With r²SCAN, we obtain for orthorhombic V3NiB5 (space group Cmcm, no. 63) a shear modulus G of 221 GPa and a Young's modulus of 529 GPa.
With r²SCAN, we obtain for In2TeO6 (space group P42/mnm) (temperature: 300) a κL along the highest-κ direction at 300 K (r2SCAN, BTE) of 20.99 W/(m·K), an isotopically pure average lattice thermal conductivity at 300 K (r2SCAN, BTE) of 20.06 W/(m·K), a τ_4ph⁻¹/τ_tot⁻¹ for heat-carrying modes (r2SCAN-BTE, T = 300 K) of 5.4 %, a phonon mean free path at which the normalized cumulative κL reaches 0.5 (BTE with r2SCAN, T = 300 K) of 74.8 nm, a lattice thermal conductivity along the a axis at 300 K from the Boltzmann transport equation with r2SCAN of 19.39 W/(m·K) and a κL along b at 300 K (r2SCAN, phonon BTE) of 19.39 W/(m·K).
Calculations on rhombohedral HfAs2S2 (space group R-3m, no. 166) with r²SCAN+rVV10 yield an average volume per atom of 23.3 Å^3/atom.
With phonons at Γ and the response to a field (r²SCAN), we obtain for marcasite-type RuAs2 (space group Pnnm) an ε_static as supplied to AMSET of 31.7 and an effective polar-optical-phonon (POP) energy of 36 meV.
Calculations on monoclinic Pd3TeO6 (space group C2/m, no. 12) with a learned potential, on a structure that the potential relaxed and DFT didn't yield an equilibrium volume V0 from ML force field relaxation only (no DFT relaxation) of 12.30 Å^3/atom, a formation energy from a machine-learning potential on its own relaxed structure without DFT relaxation of -0.737 eV per atom and an energy relative to competing phases from a machine-learning potential, on a geometry optimized with the potential but not with DFT of 15 meV atom⁻¹.
With r²SCAN+rVV10, we obtain for cubic Pb3CdTe4 (space group Pm-3m, no. 221) a volumetric mass density of 7.94 g/cm³, a decomposition energy (negative if stable) of 57 meV atom⁻¹, a cohesive energy (E_coh) of 3.02 eV per atom and a DOS at the Fermi level of 0.07 per eV per atom.
Calculations on the (21-31) surface of NF3 (space group R3m) with r²SCAN+rVV10 yield a surface energy of 0.07 J/m^2.
Calculations on monoclinic Al4Ti3SnTa2Nb2O24 (space group Pm, no. 6) with Meep, on r²SCAN with the gap of HSE06 yield a wire grid polarizer contrast ratio at 193 nm of 54.2 dB and a wire-grid transmission for the passed polarisation at 193 nm of 28 %.
Calculations on trigonal In2GaAsS3 (space group P3m1, no. 156) with HSE06+D3 yield a calculated lowest direct bandgap of 1.60 eV, a calculated fundamental gap including spin–orbit effects of 1.49 eV, a volumetric mass density of 4.89 g/cm³ and a decomposition energy (negative if stable) of 22 meV atom⁻¹.
Calculations on rhombohedral Pt2CuAl4 (space group R-3m, no. 166) (wavelength: 800, thickness: 10) with PBEsol yield a minimum plasma energy over polarizations of 6.67 eV, a ratio of the two largest principal plasma energies (smaller/larger) of 1, a reflectance at 800 nm of 88 %, a quasi-static Q_LSPR (−ε1/ε2) at 800 nm of 3.38, a L* of 69 and a red–green coordinate a* of 18.
With DD-r²SCANH with spin-orbit coupling, we obtain for monoclinic Hg3Te2I2 (space group C2, no. 5) an excess of the smallest direct bandgap over the fundamental bandgap at the DD-r2SCANH level of 0.01 eV.
With r²SCAN, we obtain for hexagonal AuBe2 (11-20) (space group P63/mmc, no. 194) a work function φ of 4.74 eV.